Simulation summary

1. a-InGaZnO4 model prepared by cooling at 270 K/ps, Zn atom (bonded to 4 O at 1.86 to 2.34 Å), undefected host, quenched structure no. 8: r²SCAN with semicore states (remark: such values missed their lab check; a learned potential made the glass) ⁶⁷Zn NMR quadrupolar coupling parameter C_Q 43.6 MHz
2. amorphous ternary oxide containing indium and zinc in a mole ratio of 1 to 3, Zn atom (bonded to 3 O at 1.86 to 1.97 Å), undefected host, quenched structure no. 1: r²SCAN with semicore states (remark: such values missed their lab check; a learned potential made the glass) ⁶⁷Zn NMR quadrupolar coupling parameter C_Q 57.0 MHz
3. amorphous In-Ga-Zn-O (In:Ga:Zn = 2:1:2), Zn atom (bonded to 4 O; 3.78 Å from the defect) at an O vacancy (charge 0; the missing O was bonded to 2 Ga and 1 Zn; nearest metals Ga at 1.4 Å, Ga at 1.7 Å, Zn at 2.0 Å, Zn at 3.0 Å and In at 3.2 Å): DFT (r2SCAN) (remark: such values missed their lab check; a learned potential made the glass) ⁶⁷Zn NMR quadrupolar coupling parameter C_Q 15.9 MHz, EFG tensor asymmetry 0.56